Simulation summary

formula; case; theory; remark; result
Al/Rh-terminated RhAl(110) with adsorbed CH₃NC(CH₃)NCH; -; r2SCAN+rVV10//rev-vdW-DF2; the same calculation in rev-vdW-DF2 missed its lab check; formation energy (against CH4(g), NH3(g) and H2(g)) 4.73 eV
Si vacancy near the interface of SiO2 on the polar faces of 4H-SiC (model 4); 3.8 Å into the 4H-SiC from interface 2, the C face, (000-1), of 4H-SiC against SiO2, at a site bonded to 4 C, Fermi level at the VBM of 4H-SiC, against Si; DFT-HSE06; "one site in one model; the defect moves or rebonds away from this site; not checked against measurements"; "formation energy (charge +2) 4.16 eV; formation energy (charge +1) 5.43 eV; formation energy (charge 0) 7.43 eV"